Simulation summary

- alpha-zinc dichloride, (110) surface plane, 8.3 Å film: HSE06@PBE E_vac − E_VBM 8.8 eV
- ordered Sn0.5Si0.5O2 [#65], (010) surface plane, 9.7 Å film: DFT (PBEsol) E_vac − E_VBM 7.0 eV